Compound; System; Method; Remark; Log10 of the rate of crossing the barrier in s⁻¹ (from the gas at 1 Torr, per free site, 400 °C); Log10 of the rate of crossing the barrier in s⁻¹ (from the gas at 1 Torr, per free site, 600 °C); Log10 of the rate of crossing the barrier in s⁻¹ (from the gas at 1 Torr, per free site, 800 °C); Log10 of the rate of crossing the barrier in s⁻¹ (from the gas at 1 Torr, per free site, 1000 °C); Log10 of the rate constant of crossing the barrier in s⁻¹ (from the adsorbed state, 400 °C); Log10 of the rate constant of crossing the barrier in s⁻¹ (from the adsorbed state, 600 °C)
otherwise H-terminated Si(001)-(2×1); reaction GeH3CH3(g) → GeH2CH3* + H* (dissociative adsorption) at the two atoms of one dimer (bare Si and bare Si), surface supercell of 2.36 nm²; transition-state theory on HSE06-D3(BJ)//r2SCAN+rVV10 with a ωB97M-V cluster correction; r2SCAN+rVV10 missed its lab check on barriers; 2.5; 2.3; 2.3; 2.3; 9.2; 9.8